Simulation summary

[r2SCAN+rVV10] tetragonal BaS2Se (space group P-42_1m, No. 113): volume per atom = 25.4 Å³ per atom
[HSE06+SOC] monoclinic Ba2CaSrTe4 (space group P2/m, No. 10), valence-band holes: thermoelectric power at 600 K and a carrier density of 1e+18 cm⁻³ = 554 μV K⁻¹, thermoelectric power at 600 K and a carrier density of 1e+19 cm⁻³ = 358 μV K⁻¹, thermoelectric power at 600 K and a carrier density of 1e+20 cm⁻³ = 175 μV K⁻¹, thermoelectric power at 600 K and a carrier density of 1e+21 cm⁻³ = 56 μV K⁻¹
[r2SCAN+SOC] tetragonal Pt4Sb4Ti3 (space group I-42m, No. 121) (remark: The undoped crystal's own electrons and holes change the coefficient by 10 μV/K or more up to 10¹⁹ per cm³ at 900 K, and the second set's often at heavier doping and lower temperature too. Those values hang on the gap, and on giving electrons and holes the same relaxation time. HSE06 gives these bands a gap of 1.37 eV): intrinsic σ/τ along the a axis at 600 K = 0.0018 ×10¹⁸ per Ω m s, intrinsic σ/τ along the a axis at 900 K = 0.055 ×10¹⁸ per Ω m s, undoped conductivity σ along lattice vector c divided by scattering time τ at 600 K = 0.0016 ×10¹⁸ per Ω m s, undoped conductivity σ along lattice vector c divided by scattering time τ at 900 K = 0.047 ×10¹⁸ per Ω m s
[HSE06+SOC] cubic NbS4Tl3 (space group I-43m, No. 217), n-type carriers: thermoelectric power at 600 K and a carrier density of 1e+18 cm⁻³ = -593 μV K⁻¹, thermoelectric power at 600 K and a carrier density of 1e+19 cm⁻³ = -396 μV K⁻¹, thermoelectric power at 600 K and a carrier density of 1e+20 cm⁻³ = -212 μV K⁻¹, thermoelectric power at 600 K and a carrier density of 1e+21 cm⁻³ = -106 μV K⁻¹
[HSE06 hybrid DFT] tetragonal SiS2 (space group I-42d): high-frequency dielectric constant = 4.70, refractive index (RI) = 2.17, birefringence Δn = 0.019, sub-bandgap reflectance = 0.136, high-frequency polarizability α∞ = 8.84 Å³ per formula unit
[r2SCAN meta-GGA] trigonal Al2MgO4 (space group P3m1, No. 156): highest linear electro-optical (Pockels) coefficient = 0.13 pm/V, largest EO figure of merit n³r = 0.66 pm/V, max. EO figure of merit n³r/εr (εr parallel to the field) = 0.08 pm/V
[r2SCAN meta-GGA] c-In2O3: phonon frequency ω of the mode with the highest Raman intensity = 304 cm^-1, percentage share of the strongest Raman line in the spectrum's area = 26, absolute Raman scattering efficiency of the strongest line = 38 ×10⁻⁹ per cm per sr, Raman efficiency (total) = 140 ×10⁻⁹ per cm per sr, mean ε∞ = 4.32; vs observed: electronic permittivity = 3.95
[r2SCAN meta-GGA] tetragonal P2Ru2Sr (space group I4/mmm, No. 139): percentage lattice strain Δa/a at 1% volume dilatation = 0.13, percentage change in lattice constant c for a volume change of 1% = 0.75
[r2SCAN+SOC] tetragonal BLi3N2 (space group P4_2/mnm, No. 136), n-type carriers: thermoelectric power at 600 K and a carrier density of 1e+18 cm⁻³ = -645 μV K⁻¹, thermoelectric power at 600 K and a carrier density of 1e+19 cm⁻³ = -447 μV K⁻¹, thermoelectric power at 600 K and a carrier density of 1e+20 cm⁻³ = -253 μV K⁻¹, thermoelectric power at 600 K and a carrier density of 1e+21 cm⁻³ = -93 μV K⁻¹
[r2SCAN+SOC] monoclinic CuGeP3Si (space group Cm, No. 8), valence-band holes (remark: The undoped crystal's own electrons and holes change the coefficient by 10 μV/K or more up to 10²⁰ per cm³ at 300 K, up to 10²⁰ at 600 K and up to 10²⁰ at 900 K, and the second set's often at heavier doping and lower temperature too. Those values, of which some even have their sign reversed, hang on the overlap, and on giving electrons and holes the same relaxation time. r2SCAN can close a real gap. HSE06 gives these bands a gap of 0.37 eV): thermoelectric power at 300 K and a carrier density of 1e+18 cm⁻³ = -12 μV K⁻¹, thermoelectric power at 300 K and a carrier density of 1e+19 cm⁻³ = 0 μV K⁻¹, thermoelectric power at 300 K and a carrier density of 1e+20 cm⁻³ = 76 μV K⁻¹, thermoelectric power at 300 K and a carrier density of 1e+21 cm⁻³ = 18 μV K⁻¹
[HSE06+SOC] MgHfPd2Bi2 (space group I-42d), holes: thermoelectric power at 300 K and a carrier density of 1e+18 cm⁻³ = 43 μV K⁻¹, thermoelectric power at 300 K and a carrier density of 1e+19 cm⁻³ = 85 μV K⁻¹, thermoelectric power at 300 K and a carrier density of 1e+20 cm⁻³ = 72 μV K⁻¹, thermoelectric power at 300 K and a carrier density of 1e+21 cm⁻³ = 26 μV K⁻¹
[r2SCAN and r2SCAN+rVV10] orthorhombic CdCu2Se2SiTe2 (space group Fmm2, No. 42): static εr = 12.1
[r2SCAN meta-GGA] melilite-type Ba2Ge2OS6Zn: square of the largest thickness-shear coupling factor k = 1.8 %, highest e31,f under substrate clamping = 0.19 C m⁻², (e31,f²/ε)_max = 0.5 GPa
[r2SCAN meta-GGA] KCu2(SO4)2(OH)2 (space group C2/m) (remark: without LO-TO splitting): ω_max(Γ) = 3619 cm^-1
[r2SCAN+SOC] orthorhombic As2K2Pd (space group Cmcm, No. 63), n-type carriers (remark: The undoped crystal's own electrons and holes change the coefficient by 10 μV/K or more up to 10¹⁸ per cm³ at 600 K and up to 10¹⁹ at 900 K, and the second set's often at heavier doping and lower temperature too. Those values hang on the gap, and on giving electrons and holes the same relaxation time. r2SCAN usually makes a gap too narrow. HSE06 gives these bands a gap of 1.53 eV): peak τ-scaled power factor σS²/τ at 300 K = 26 ×10¹⁰ W/(m K² s), peak τ-scaled power factor σS²/τ at 600 K = 48 ×10¹⁰ W/(m K² s), peak τ-scaled power factor σS²/τ at 900 K = 72 ×10¹⁰ W/(m K² s)
[r2SCAN and r2SCAN+rVV10] AgIn5Se8 (space group P-42m): highest linear electro-optical (Pockels) coefficient = 5.69 pm/V, largest EO figure of merit n³r = 113 pm/V, max. EO figure of merit n³r/εr (εr parallel to the field) = 10.2 pm/V
[r2SCAN meta-GGA] Na4Al3Si3O12Cl (space group P-43n): static εr = 4.8; vs observed: static permittivity = 6.8 (sodalite)
[r2SCAN meta-GGA] rhombohedral AlO6Sc3 (space group R-3, No. 148): rms vibrational amplitude of scandium in the c direction at 298 K = 0.061 Å, rms displacement of Sc perpendicular to c at 298 K = 0.058 Å, rms vibrational amplitude of aluminum in the c direction at 298 K = 0.061 Å, rms displacement of Al perpendicular to c at 298 K = 0.058 Å, rms vibrational amplitude of oxygen in the c direction at 298 K = 0.070 Å, rms displacement of O perpendicular to c at 298 K = 0.066 Å
[r2SCAN meta-GGA] orthorhombic O4PbSiSr (space group P2_12_12_1, No. 19): Kurtz–Perry effective second-harmonic generation coefficient dKP = 1.50 pm/V, d_max for E(2ω) ∥ E(ω) = 2.05 pm/V, Miller's ratio = 0.064 pm/V
[r2SCAN meta-GGA] Be2Sn2As3P (space group C2), at 300 K: a-axis lattice thermal conductivity of a single 100 nm grain = 6.7 W/m-K, b-axis lattice thermal conductivity of a single 100 nm grain = 7.3 W/m-K, c-axis κph within one 100 nm crystallite = 7.5 W/m-K
[r2SCAN+SOC] orthorhombic BaS4Sc2 (space group Pnma, No. 62), valence-band holes: maximum PF/τ at 300 K with a Seebeck coefficient of at least 100 μV/K in magnitude = 5.2 ×10¹⁰ W/(m K² s)
[r2SCAN+SOC] tetragonal BCuHg2S4 (space group I-4, No. 82), valence-band holes (remark: The undoped crystal's own electrons and holes change the coefficient by 10 μV/K or more up to 10¹⁹ per cm³ at 600 K and up to 10²⁰ at 900 K, and the second set's often at heavier doping and lower temperature too. Those values, of which some even have their sign reversed, hang on the gap, and on giving electrons and holes the same relaxation time. r2SCAN usually makes a gap too narrow. HSE06 gives these bands a gap of 1.27 eV): peak τ-scaled power factor σS²/τ at 300 K = 25 ×10¹⁰ W/(m K² s), peak τ-scaled power factor σS²/τ at 600 K = 54 ×10¹⁰ W/(m K² s), peak τ-scaled power factor σS²/τ at 900 K = 66 ×10¹⁰ W/(m K² s)
[r2SCAN meta-GGA] rhombohedral B2MgO6Pt (space group R-3, No. 148): average on-site force constant of Mg = 149 N/m, average on-site force constant of Pt = 725 N/m, average on-site force constant of B = 620 N/m, average on-site force constant of O = 376 N/m
[HSE06 hybrid DFT] tetragonal Ga2Te3 (space group I4_1md, No. 109): high-frequency dielectric constant = 6.93, refractive index (RI) = 2.63, birefringence Δn = 0.101, sub-bandgap reflectance = 0.202, high-frequency polarizability α∞ = 27.4 Å³ per formula unit
[r2SCAN meta-GGA] monoclinic AsMgPSi (space group Cc, No. 9): conduction band edge slope dE_c/dT at 300 K with fixed lattice parameters = -0.11 meV/K, zero-point renormalization of the conduction band minimum at fixed lattice parameters = -32 meV, phonon-induced CBM shift at T = 300 K in a fixed cell = -52 meV
[r2SCAN meta-GGA] tetragonal CuO10Si4Sr (space group P4/ncc, No. 130): percentage lattice strain Δa/a at 1% volume dilatation = 0.18, percentage change in lattice constant c for a volume change of 1% = 0.64
[HSE06+SOC] hexagonal MoSi2: intrinsic a-axis thermopower at 300 K = -120 μV K⁻¹, intrinsic a-axis thermopower at 600 K = -60 μV K⁻¹, intrinsic a-axis thermopower at 900 K = -17 μV K⁻¹, intrinsic Seebeck coefficient along the c axis at 300 K = 101 μV K⁻¹, intrinsic Seebeck coefficient along the c axis at 600 K = 110 μV K⁻¹, intrinsic Seebeck coefficient along the c axis at 900 K = 151 μV K⁻¹
[r2SCAN meta-GGA] tetragonal AuMg3Pt2 (space group P4/mmm, No. 123): room-temperature resistivity = 5.1 micro-ohm cm
[r2SCAN+SOC] cubic Ca6FNSn2 (space group Fm-3m, No. 225) (remark: The undoped crystal's own electrons and holes change the coefficient by 10 μV/K or more up to 10¹⁸ per cm³ at 600 K and up to 10¹⁹ at 900 K, and the second set's often at heavier doping and lower temperature too. Those values hang on the gap, and on giving electrons and holes the same relaxation time. r2SCAN usually makes a gap too narrow. HSE06 gives these bands a gap of 0.51 eV): undoped Seebeck coefficient at 300 K = -19 μV K⁻¹, undoped Seebeck coefficient at 600 K = -5 μV K⁻¹, undoped Seebeck coefficient at 900 K = 3 μV K⁻¹
[r2SCAN meta-GGA] monoclinic Bi2CaO8Ru (space group P2/m, No. 10): Ca-projected ⟨ωph⟩ = 240 cm^-1, Bi-projected ⟨ωph⟩ = 133 cm^-1, Ru-projected ⟨ωph⟩ = 237 cm^-1, O-projected ⟨ωph⟩ = 371 cm^-1
[r2SCAN meta-GGA] trigonal Na3O5Re (space group P3_121, No. 152): square of the largest thickness-shear coupling factor k = 6.4 %, highest e31,f under substrate clamping = 0.53 C m⁻², (e31,f²/ε)_max = 3.4 GPa
[r2SCAN+rVV10] InSbSe2 (space group R-3m): average on-site force constant of In = 34 N/m, average on-site force constant of Sb = 53 N/m, average on-site force constant of Se = 50 N/m